Calculated properties

* Zn4AsPN6 (space group Cm), +1% biaxial strain in the (010) plane: DFT (PBEsol) ΔE vs. the undeformed cell 2.343 meV per atom, mean in-plane normal stress in the tension-positive convention 3.423 GPa